## SrY5Mg6 [Immm]
r2SCAN results
volume scaling exponent of the magnetic moment: 0.22
bulk modulus under hydrostatic loading: 39.3 GPa